Calculated properties

At the rev-vdW-DF2 level, an ordered monolayer of the carboxylic acid C11H5F17O2 (R-COOH → RCOO* + H*, R = 1H,1H,2H,2H-perfluorodecyl, H* on a surface anion) on bare anatase TiO2(101) (2.07 molecules per nm², 2 per cell) shows a number of gauche torsions along the tails, Ng of 1 per cell, an average number of molecule–surface bonds of 2 per molecule and a mean bond length between adsorbate O and surface Ti of 2.07 Å.

At the rev-vdW-DF2 level, an ordered monolayer of the alcohol C18H38O (R-OH → RO* + H*, R = octadecyl, H* on a surface anion) on α-Al₂O₃ (surface orientation (0001), no adsorbates) (molecules packed at 5.11 per nm², 1 to a cell) shows a number of gauche torsions along the tails, Ng of 0 per cell, an average number of molecule–surface bonds of 1 per molecule and an adsorbate oxygen to surface aluminum bond length of 1.71 Å.

According to rev-vdW-DF2, an ordered monolayer of the thiol C11H24S (R-SH → RS* + H*, R = undecyl, H* on a surface anion) on bare monoclinic HfO2(001) (3.79 molecules per nm², 1 per cell) has a number of gauche torsions along the tails, Ng of 0 per cell, an average number of molecule–surface bonds of 2 per molecule and a mean bond length between adsorbate S and surface Hf of 2.79 Å.

At the rev-vdW-DF2 level, an ordered monolayer of the alcohol C18H38O (R-OH → RO* + ½ H2, R = octadecyl) on bare (110)-oriented molybdenum surface (molecules packed at 4.09 per nm², 2 to a cell) shows a number of gauche torsions along the tails, Ng of 0 per cell, an average number of molecule–surface bonds of 3 per molecule and a mean bond length between adsorbate O and surface Mo of 2.21 Å.

At the rev-vdW-DF2 level, an ordered monolayer of the sulfonic acid C8H18O3S (R-SO3H → RSO3* + ½ H2, R = octyl) on bare (0001)-oriented ruthenium surface (molecules packed at 4.54 per nm², 2 to a cell) shows a number of gauche torsions along the tails, Ng of 0 per cell, an average number of molecule–surface bonds of 3 per molecule and a mean bond length between adsorbate O and surface Ru of 2.21 Å.

At the rev-vdW-DF2 level, an ordered monolayer of the phosphonic acid C8H19O3P (R-PO(OH)2 → RPO3* + H2, R = octyl) on bare (111)-oriented copper surface (molecules packed at 4.55 per nm², 1 to a cell) shows a number of gauche torsions along the tails, Ng of 0 per cell, an average number of molecule–surface bonds of 6 per molecule and a mean bond length between adsorbate O and surface Cu of 2.10 Å.

At the rev-vdW-DF2 level, an ordered monolayer of the phosphonic acid C11H25O4P (R-PO(OH)2 → RPO3H* + ½ H2, R = 11-hydroxyundecyl) on bare (0001)-oriented cobalt surface (molecules packed at 3.17 per nm², 1 to a cell) shows a number of gauche torsions along the tails, Ng of 0 per cell, an average number of molecule–surface bonds of 2 per molecule and a mean bond length between adsorbate O and surface Co of 2.00 Å.

At the rev-vdW-DF2 level, an ordered monolayer of the alcohol C18H38O (R-OH → RO* + ½ H2, R = octadecyl) on bare (110)-oriented tungsten surface (molecules packed at 3.54 per nm², 1 to a cell) shows a number of gauche torsions along the tails, Ng of 0 per cell, an average number of molecule–surface bonds of 3 per molecule and a mean bond length between adsorbate O and surface W of 2.20 Å.